First-principles data

Ti5SiO12 in P1 by PBEsol → mixing energy relative to SiO2 and TiO2 in the C2/c structure 3.250 meV/atom